When a surface Mo atom (bonded to 10 Mo, and to Cl of the adsorbate; level with the adsorbate-free surface's top heavy atom; one of 8 alike) beside reacted MoCl5 (split into ClMo (on Mo) and 4 × Cl (on Mo)) on adsorbate-free Mo(110) (areal coverage of 0.89 per square nanometer) is calculated with r2SCAN+rVV10 (remark: other products may be lower), the d_min(Mo–Mo) is 2.62 Å, the maximum Mo–Mo bond length is 3.17 Å and the Mo–Cl(ads) bond length is 2.47 Å.